DFT results

compound, system, theory, remark, result
freestanding anatase-phase (I41/amd) TiO2 nanosheet with (101) faces and 4 cation layers, "cell: 2×1, cell area: 39 Å², NH3 uptake: 2 per face per cell", r2SCAN+rVV10, not checked against measurements, average M–NH3 bond length for surface NH3 coordinated to 1 cation 2.33 angstrom; mean Bader charge qB of surface NH3 ligands bound to 1 metal centre 0.06 e; ⟨M–O⟩ bond length of 2-coordinated surface O atoms 1.88 angstrom; mean QTAIM charge of surface O with 2 nearest-neighbour cations -1.13 e; ⟨M–O⟩ bond length of 3-coordinated surface O atoms 1.97 angstrom; mean QTAIM charge of surface O with 3 nearest-neighbour cations -1.20 e
"free-standing Hf0.5Zr0.5O2 slab (parent phase: polar orthorhombic Pca21, orientation: (010), cation layers: 6)", "polarization along the c axis, alternating Hf/Zr layers, coverage of 1 NH3 per 27 Å² on each surface", r2SCAN+rVV10, not checked against measurements, average M–NH3 bond length for surface NH3 coordinated to 1 cation 2.30 angstrom; mean Bader charge qB of surface NH3 ligands bound to 1 metal centre 0.07 e; ⟨M–O⟩ bond length of 2-coordinated surface O atoms 2.01 angstrom; mean QTAIM charge of surface O with 2 nearest-neighbour cations -1.27 e; ⟨M–O⟩ bond length of 4-coordinated surface O atoms 2.22 angstrom; mean QTAIM charge of surface O with 4 nearest-neighbour cations -1.36 e
"unsupported 8-cation-layer slab model of the (01-12) surface of α-Al2O3 (corundum, R-3c)", "indices for (a, b, c) = (4.8, 4.8, 13.0) Å, 1 NH3(ads) per 24 Å² on each side", r2SCAN+rVV10, not checked against measurements, average M–NH3 bond length for surface NH3 coordinated to 1 cation 2.00 angstrom; mean Bader charge qB of surface NH3 ligands bound to 1 metal centre -0.01 e; ⟨M–O⟩ bond length of 3-coordinated surface O atoms 1.87 angstrom; mean QTAIM charge of surface O with 3 nearest-neighbour cations -1.65 e; ⟨M–O⟩ bond length of 4-coordinated surface O atoms 1.93 angstrom; mean QTAIM charge of surface O with 4 nearest-neighbour cations -1.68 e